ordered InSb0.75As0.25 [P-43m]; PBE (remark: doubtful: it includes the strain energy of another functional's geometry); energy relative to the composition-weighted average of InAs and InSb in their F-43m forms 14.69 meV/atom
NiO [R-3m]; r2SCAN; maximum local spin moment 1.543 μ_B [experimental value: ordered moment 2 μB (rhombohedral, for Ni, neutron diffraction)]
ScGe2SbSe5 [P3m1], atomically thin sheet, 1 layer; HSEsol; computed electronic band gap 1.1 eV
PtNiSi2 [Pmc21]; PBEsol; formation energy from the elements -0.7 eV/atom